1. MoO(NH)Cl₂* dissociation to MoONCl₂* and H* on the Mo/N termination of β-Mo₂N(001): RPBE//rev-vdW-DF2 (remark: this method puts whole depositions too far uphill) reaction energy (each species adsorbed separately) 0.13 eV
2. bare W(110) versus amorphous HfO2 with 6.7 OH per nm², initial uptake of WCl5 with no inhibitor, precursor at 10 Pa: transition-state theory on r2SCAN+rVV10 (no better than guessing on published processes) (remark: this method missed its lab check on sticking probabilities; first steps on ideal surfaces, not a film's selectivity; one patch of a glass that a learned potential made; this approach missed its lab check on selectivity; uptake on HfO2 may be too high; uptake on W(110) may be too high) log10 of the uptake rate on W(110) over that on HfO2 (250 °C) 0.0, log10 of the uptake rate on W(110) over that on HfO2 (400 °C) 0.0, log10 of the uptake rate on W(110) over that on HfO2 (550 °C) 0.0
3. Co1 Si1 in P2₁3, no. 198, Si-site Pd (PdSi): DFT (r2SCAN) (remark: it's magnetic in only some functionals) relaxation volume (216-site supercell) 8.2 Å³, distance from the defect atom to the nearest Co atom 2.49 Å, Bader charge of the Pd defect atom -0.51 e
4. a-SiCN:H with 21 at.% H (modeled as Si₄₆N₃₂C₂₆H₂₈), one H2 molecule, at one cell's bottleneck, in a ring of 6 Si, 3 C and 3 N atoms, centred 1.46 Å from the nearest atom of the undisturbed glass, closest contact H to H 1.81 Å, at the transition state: r2SCAN+rVV10 (remark: the glass is a bond-switching model; for the intact gas, which may also react with the glass) harmonic wavenumber of the guest with the glass held still (highest mode) 4310 cm-1, harmonic wavenumber of the guest with the glass held still (2nd highest mode) 1130 cm-1, harmonic wavenumber of the guest with the glass held still (3rd highest mode) 670 cm-1, harmonic wavenumber of the guest with the glass held still (4th highest mode) 580 cm-1, harmonic wavenumber of the guest with the glass held still (5th highest mode) 420 cm-1
5. rock-salt GaN doped with 25 at.% Sc (cation basis), stress-free, one quasi-random Ga36Sc12N48 cell: DFT (PBEsol) lattice constant a 4.291 Å
6. gas-phase dissociative electron attachment e⁻ + TiCl(OMe)3 → TiCl(OMe)2 + OCH3⁻: r2SCAN-D4//ωB97X-D3(BJ) (remark: not checked against measurements) thermochemical threshold energy at 0 K 2.70 eV
7. unsupported ZnO(100) film (NaCl structure, Fm-3m, 8 cation layers), bare: r2SCAN+rVV10 (remark: not checked against measurements) mean bond length in cation layer 1 (counted from the surface, mean of both faces) 2.125 Å, mean bond length in cation layer 2 (counted from the surface, mean of both faces) 2.132 Å, mean bond length in cation layer 3 (counted from the surface, mean of both faces) 2.129 Å, mean bond length in cation layer 4 (counted from the surface, mean of both faces) 2.130 Å
8. Al1 Sc1 in Pm3̄m, no. 221, V_Al–Cl complex, Cl next to 1 Al and 4 Sc: DFT (r2SCAN) (remark: not checked against measurements) binding energy of interstitial Cl to the vacancy (positive if they attract, without zero-point energy) 2.10 eV, binding energy of interstitial Cl to the vacancy (positive if they attract, with zero-point energy) 2.11 eV
9. Sn-alloyed anatase TiO₂ with 1 Sn on the Ti sublattice per 8 formula units, (101) film at -2% biaxial strain, space group Cm, the ideal anatase cell's axes: DFT (LDA) (remark: not checked against measurements) lattice constant a 3.796 Å, lattice constant b 3.683 Å, lattice constant c 9.602 Å, volume per formula unit 33.52 Å³, largest deviation of a cell angle from 90° 2.6 degrees
10. O at the (20-21)[1-210] symmetric tilt grain boundary in hcp Ru, 1.39 solute atoms per nm²: DFT (PBEsol) (remark: the same calculation in r2SCAN missed its lab check) segregation energy from its most stable site in bulk Ru (negative if bound) (most stable site) -1.30 eV
11. Al(CH3CH(CH2)CH3)2(CH2CHCH2) adsorbed on Al/Co-terminated CoAl(110): rev-vdW-DF2 (remark: this method missed its lab check; a bond is so stretched that an adsorbate may be little more than its pieces; the program warned about an electronic state; some starts fell apart, so it may be short-lived) adsorption energy (negative if bound) -3.15 eV, formation energy (against Al(s), CH4(g) and H2(g)) 5.33 eV
12. wurtzite AlN in P6₃mc, no. 186, Al-site Cd (CdAl): DD-RSH-CAM distance from the Cd atom to its nearest neighbour, N (charge +1) 2.09 Å, displacement of the Cd atom from the lattice site (charge +1) 0.10 Å, distance from the Cd atom to its nearest neighbour, N (charge 0) 2.12 Å, displacement of the Cd atom from the lattice site (charge 0) 0.08 Å, distance from the Cd atom to its nearest neighbour, N (charge -1) 2.15 Å, displacement of the Cd atom from the lattice site (charge -1) 0.02 Å
13. the reaction 3/2 Co(s) + O2(g) → 1/2 Co3O4(s): rev-vdW-DF2 (remark: not checked against measurements) electronic reaction energy -4.09 eV, reaction free energy with each gas at 1 bar (200 °C) -3.09 eV, reaction free energy with each gas at 1 bar (300 °C) -2.89 eV, reaction free energy with each gas at 1 bar (400 °C) -2.70 eV
14. a-InGaZnO (In:Ga:Zn = 3:1:2), In atom (bonded to 6 O; 2.52 Å from the defect) at an O vacancy holding one H (charge +1; as H on metal; the missing O was bonded to 3 In; nearest metals In at 2.0 Å, In at 2.3 Å, In at 2.5 Å, Zn at 3.6 Å and In at 3.7 Å): DFT (r2SCAN) (remark: such values missed their lab check, which had only other elements; a learned potential made the glass) quadrupole coupling C_Q of ¹¹⁵In -247 MHz, field-gradient asymmetry η 0.38
15. dried amorphous SiO2, with strained, exposed Si and 1.4 free OH per nm², C atom (bonded to 3 H and N; one of 3 alike) of intact adsorbed NMe3, coverage 0.69 per nm²: r2SCAN+rVV10 (remark: one small patch, and a learned potential made the glass; the surface is metastable, as it has a lower form) shortest bond length C-H 1.08 Å, longest bond length C-H 1.09 Å, bond length C-N 1.49 Å, height above the adsorbate-free surface's top heavy atom 1.3 Å
16. the gas-phase reaction Bi(OEt)3 + NH3 → Bi(NH2)(OEt)2 + EtOH: r2SCAN-D4//PBE0-D3(BJ) (remark: not checked against measurements) reaction enthalpy at 298 K 37.6 kJ/mol
17. pair of neutral Sb and Tl atoms in vacuum, lowest electronic state found: scalar-relativistic r2SCAN highest occupied orbital energy (0.4 Å apart) -4.22 eV, highest occupied orbital energy (0.45 Å apart) -3.43 eV, highest occupied orbital energy (0.5 Å apart) -3.08 eV, highest occupied orbital energy (0.6 Å apart) -3.92 eV, highest occupied orbital energy (0.7 Å apart) -2.63 eV, highest occupied orbital energy (0.8 Å apart) -1.59 eV
18. gas-phase reaction InF₃(C₂H₄)⁻ → InF₃⁻ + C₂H₄: ωB97M-V//ωB97X-D3(BJ) (remark: not checked against measurements) dissociation energy at 0 K 0.16 eV
19. 5-atom Sn cluster on hydroxylated α-Al₂O₃(0001), with 15.3 bridging OH per nm², lowest form found, unreacted with the surface: DFT (PBEsol) (remark: the same calculation in r2SCAN+rVV10 missed its lab check; may include a change of the surface itself) energy to detach one atom as an isolated adatom 1.92 eV
20. polar o-phase ZrO₂ with Ce on 12.5% of cation sites, the dopants occupying neighbouring cation planes one after another, perpendicular to the Pca2_1 c axis, stress-free, Zr28Ce4O64 cell, single domain, axis 1 the long one and 3 along the polarization as counted from fluorite: DFT (PBEsol) (remark: not checked against measurements) elastic constant C44 76 GPa, elastic constant C55 70 GPa, elastic constant C66 105 GPa
21. Cu in Fm3̄m, no. 225, (111) cleavage through a layer of interstitial H, 18.09 H per nm² or 1 per primitive cell of the plane, neutral cell, cut between atomic planes 2.06 Å apart: RPBE on rescaled r2SCAN geometries (remark: not checked against measurements) relaxed work of separation (both faces together) 0.723 J/m²
22. a-InGaZnO (In:Ga:Zn = 4:2:3), O atom (neighbours In at 2.12 Å (which has 5 O), In at 2.16 Å (6 O), In at 2.25 Å (6 O), In at 2.37 Å (6 O)), defect-free, quenched sample 1, 1 eV broadening, energy scale calibrated to ZnO's measured peak: r2SCAN with half a core hole (remark: such values missed their lab check; a learned potential made the glass) onset of the O K-edge absorption (where the cross-section reaches 0.25 Mb) 531.27 eV, centroid of the O K-edge absorption (over 528 to 548 eV) 538.40 eV, peak energy of the O K-edge absorption (1st of 2 peaks) 532.8 eV, peak energy of the O K-edge absorption (2nd of 2 peaks) 539.8 eV
23. cubic BP, B-site W (WB), charge -1: hybrid DFT (HSE06) (remark: from a small supercell, whose images affect the defect strongly) distance from W to P (the 4 nearest P) 2.21 Å, stretching force constant between W and P (the 4 nearest P) 21.4 eV/Å²
24. 6-atom indium nucleus on the surface of monolayer MoS₂, lowest form found, unreacted with the surface: rev-vdW-DF2 (remark: the same calculation in r2SCAN+rVV10 missed its lab check; a larger cell may hold a lower, longer shape) binding energy per atom against isolated adatoms (positive if bound) 0.50 eV, energy to detach one atom as an isolated adatom 0.74 eV, binding energy per atom against free atoms (positive if bound) 1.79 eV, energy to split into adsorbed clusters of 4 and 2 atoms 1.03 eV, energy to split into adsorbed clusters of 3 and 3 atoms 1.50 eV
25. thermal ALD of MoSi2 on Si-terminated tetragonal MoSi2(112) from MoOCl4, then SiH4, then H2, doses: 10 Pa for 2 s then 100 Pa for 10 s then 100 Pa for 10 s, with 5 s purges: a mean-field microkinetic model on rev-vdW-DF2 (worse than guessing on published processes) (remark: this model missed its lab check; some by-products' volatility is assumed; saturation is unsure, as dense layers rebuild the surface; no growth of MoSi2, with solid SiO2 favoured; that may be false, as this functional puts deposition too far uphill; not yet steady) net Mo growth per cycle (100 °C) 0.00 atoms/nm², net Si growth per cycle (100 °C) -0.014 atoms/nm², net Mo growth per cycle (200 °C) 0.00 atoms/nm², net Si growth per cycle (200 °C) 0.050 atoms/nm²
26. bare TiN(100) versus amorphous SiO₂ with 4.1 OH per nm², initial uptake of MoCl5 after the inhibitor benzotriazole (100 Pa; a full layer wherever it stays), precursor at 10 Pa: transition-state theory on optB88-vdW//r2SCAN+rVV10 (no better than guessing on published processes) (remark: r2SCAN+rVV10 missed its lab check on sticking probabilities; first steps on ideal surfaces, not a film's selectivity; one patch of a glass that a learned potential made; the slab has a lower form; this approach missed its lab check on selectivity; uptake on SiO2 may be too low; uptake on TiN(100) may be too low) log10 of the uptake rate on TiN(100) over that on SiO2 (250 °C) -39.6, log10 of the uptake rate on TiN(100) over that on SiO2 (400 °C) -31.1
27. gaseous CrF2, name: chromium difluoride: binary-encounter-Bethe (BEB) theory on Hartree-Fock orbitals with an ωB97M-V threshold (remark: not checked against measurements; Hartree-Fock's electronic state may differ from DFT's) total electron-impact ionization cross section at 100 eV 5.12 Å², total electron-impact ionization cross section at 200 eV 4.82 Å², total electron-impact ionization cross section at 500 eV 3.28 Å², total electron-impact ionization cross section at 1000 eV 2.12 Å²
28. Si substituting for Sc at the Σ5 (310)[001] symmetric tilt grain boundary in L12 Al₃Sc, 0.95 solute atoms per nm²: PBEsol + Landauer transport (remark: the same calculation in r2SCAN missed its lab check on pure metals' clean boundaries; may not be converged) specific resistance added to the clean boundary's 0.080 fΩ m², specific resistance 1.84 fΩ m², mean electron reflection probability 51.7 %, Landauer conductance per area 0.2810 ×10¹⁵ S/m²
29. self-trapped holes (a peroxide at charge +2) in amorphous InGaZnO4 of low density (5.53 g/cm³), on atoms within a few Å of an O site at the top of the valence band, originally bonded to Ga at 1.84 Å, Zn at 1.87 Å, Zn at 1.91 Å, Fermi level at the conduction band minimum, against the perfect film: DD-PBE0 (remark: a learned potential made the glass; not checked against measurements, and a related check on crystals missed; a single hole may be bound too weakly; one site in one model) formation energy (charge +1) 2.42 eV
30. gaseous HfCp2F, name: bis(cyclopentadienyl)fluorohafnium: ωB97M-V//ωB97X-D3(BJ) change in the cation's energy on relaxing from the neutral's geometry -0.07 eV
31. amorphous InZnO_x (In/Zn = 1/1), In atom (with a share of the trapped electrons; neighbours O at 2.12, 2.15, 2.20 and 2.33 Å; nearest metal In at 2.95 Å; 5.94 Å from the defect) at interstitial H (charge -1; as a hydroxyl; nearest metals Zn at 2.2 Å, Zn at 2.4 Å, In at 2.6 Å, In at 2.6 Å and In at 2.7 Å): HSE06 on r2SCAN geometries (remark: such values missed their lab check, which had only other elements; a learned potential made the glass; metals trap two of the electrons, and in HSE06 such forms are almost never as stable as charge +1; includes a lasting rearrangement of the glass) quadrupole coupling C_Q of ¹¹⁵In -110 MHz, field-gradient asymmetry η 0.49
32. organosilicate glass (SiCOH) with CH2 as a quarter of its bridges (modelled as Si32C16O48H32), one NO molecule, at one cell's lowest site, centred 2.3 Å from the nearest atom of the undisturbed glass, closest contact N to H 2.57 Å: rev-vdW-DF2 on r2SCAN+rVV10 geometries (remark: not checked against measurements; the glass is a bond-switching model; the search can miss sites where the gas takes an electron or reacts) solution energy (from the free gas, negative if bound) -0.26 eV